Task: estimate the r2SCAN meta-GGA result for Zn3Rb2S4 [Ibam].
Answer: highest lattice vibrational frequency 337 cm-1, mean vibrational frequency 165 cm-1, Debye temp. (from avg. phonon frequency) 316 K, widest phononic band gap 22 cm-1, ZPE 30.7 meV per atom and cv at 298 K 0.424 J g⁻¹ K⁻¹

Task: estimate the r2SCAN meta-GGA result for magnesium tantalate [Pbcn].
Answer: highest lattice vibrational frequency 914 cm-1, mean vibrational frequency 392 cm-1, Debye temp. (from avg. phonon frequency) 753 K, widest phononic band gap 0 cm-1, ZPE 73.0 meV per atom and cv at 298 K 0.342 J g⁻¹ K⁻¹

Q: What does r2SCAN+U give for β1-potassium hexafluorouranate(IV)?
A: The highest lattice vibrational frequency is 462 cm-1, the mean vibrational frequency is 222 cm-1, the Debye temp. (from avg. phonon frequency) is 426 K, the widest phononic band gap is 13 cm-1, the ZPE is 41.3 meV per atom and the cv at 298 K is 0.467 J g⁻¹ K⁻¹.

Q: What does r2SCAN meta-GGA give for strontium thiogallate [Cccm]?
A: The highest lattice vibrational frequency is 406 cm-1, the mean vibrational frequency is 208 cm-1, the Debye temp. (from avg. phonon frequency) is 400 K, the widest phononic band gap is 53 cm-1, the ZPE is 38.7 meV per atom and the cv at 298 K is 0.444 J g⁻¹ K⁻¹.

Q: What does r2SCAN meta-GGA give for NbULiO6 [P21/c]?
A: The highest lattice vibrational frequency is 935 cm-1, the highest longitudinal-optic mode frequency at the Brillouin zone centre is 931 cm-1, the mean vibrational frequency is 355 cm-1, the Debye temp. (from avg. phonon frequency) is 681 K, the widest phononic band gap is 0 cm-1 and the ZPE is 66.1 meV per atom.

Q: What does r2SCAN+rVV10 give for IrSb3S6 [P21/m]?
A: The highest lattice vibrational frequency is 364 cm-1, the mean vibrational frequency is 196 cm-1, the Debye temp. (from avg. phonon frequency) is 377 K, the widest phononic band gap is 8 cm-1, the ZPE is 36.5 meV per atom and the cv at 298 K is 0.304 J g⁻¹ K⁻¹.

Task: estimate the r2SCAN meta-GGA result for β-molybdenum disilicide [P6222] (remark: may be too low, without LO-TO splitting).
Answer: highest lattice vibrational frequency 459 cm-1

Q: What does r2SCAN meta-GGA give for germanium(IV) nitride [I-43d]?
A: The highest lattice vibrational frequency is 884 cm-1, the highest longitudinal-optic mode frequency at the Brillouin zone centre is 884 cm-1, the mean vibrational frequency is 476 cm-1, the Debye temp. (from avg. phonon frequency) is 913 K, the widest phononic band gap is 232 cm-1 and the ZPE is 88.5 meV per atom.